Computed values

Crystal  Functional  Remark  Result
Bi2Ru2O7 (111) on GeSb2Te4 (0001)  r²SCAN+rVV10  this method failed a lab check: work of separation  work of separation W_sep 0.52 J m-2
Pm (0001) on HfSi (110)  r²SCAN+rVV10  -  work of separation W_sep 2.59 J m-2; minimum interfacial distance 2.84 angstrom; ΔΦ (Pm relative to HfSi) -0.40 eV
Im-3m Cr(110) on F-43m InAs(110)  r²SCAN+rVV10  -  minimum interfacial distance 2.48 angstrom; interface dipole Δ 0.32 eV
SrHBr (001) on OsAl2 (001)  r²SCAN+rVV10  -  work of separation W_sep 0.41 J m-2; minimum interfacial distance 2.78 angstrom; interface dipole Δ -0.01 eV
cubic ZnS (100) on top of CuCl (100), coincidence cell 2  HSE  not checked against measurements  valence-band edge of ZnS above that of CuCl -1.40 eV; conduction-band edge of ZnS above that of CuCl -0.35 eV
Al on a CdZnTe2 (110) substrate  r²SCAN  -  specific interface energy γ_i 0.81 J m-2
ReAg2Cl6 in bilayer form  r²SCAN+rVV10  this method failed a lab check: normal stiffness  normal interface stiffness (K_nn) 46.2 GPa/nm
Rh (110) on Cr3Si (110)  r²SCAN+rVV10  -  work of separation W_sep 6.91 J m-2; minimum interfacial distance 2.33 angstrom; ΔΦ (Rh relative to Cr3Si) 0.54 eV
AuSn (10-10) on SrAg5 (10-10)  r²SCAN+rVV10  -  work of separation W_sep 1.84 J m-2; minimum interfacial distance 2.87 angstrom; ΔΦ (AuSn relative to SrAg5) 1.27 eV
Ni2Si on an In2AsP (001) substrate  r²SCAN with HSE06 band edges  this method failed a lab check: a barrier's change between two contacts on one III–V crystal; this method failed a lab check: a barrier's change between two nitrides or other such compounds on Si or Ge  n-type Schottky barrier height 0.08 eV; p-type Schottky barrier height 0.67 eV
SrVO3 on a 4H-SiC (000-1) substrate  r²SCAN with HSE06 band edges  this method failed its lab check  n-type Schottky barrier height 2.30 eV; p-type Schottky barrier height 0.83 eV
Al0.3125In0.6875As/AlSb0.375As0.625 heterojunction, coherently strained to (001)-oriented InP  HSE06 + spin-orbit coupling  -  conduction-band edge of AlSb0.375As0.625 above that of Al0.3125In0.6875As 0.565 eV; valence-band edge of Al0.3125In0.6875As above that of AlSb0.375As0.625 -0.046 eV; computed E_g(Al0.3125In0.6875As) 1.003 eV; computed E_g(AlSb0.375As0.625) 1.523 eV
DyNiSb (110) on ZrS2 (0001)  r²SCAN+rVV10  -  work of separation W_sep 1.08 J m-2; minimum interfacial distance 2.25 angstrom; interface dipole Δ -1.73 eV
monolayer SnO supported on Zn (0001)  r²SCAN+rVV10  -  work of adhesion W_adh for rigid separation 0.421 J m-2; interface distance d 3.161 angstrom; work function Φ of the contact 4.307 eV; VL shift on addition of the two-dimensional layer -0.573 eV
crystalline Zr3VN4 on amorphous Al2O3  r²SCAN with HSE06 band edges  a learned potential made the glass; doubtful  p-type Schottky barrier height 5.002 eV
MnSb on amorphous Al2O3  r²SCAN  a learned potential made the glass  Φ_m of the separated electrode 4.438 eV; work of adhesion W_ad for rigid separation 0.122 J m-2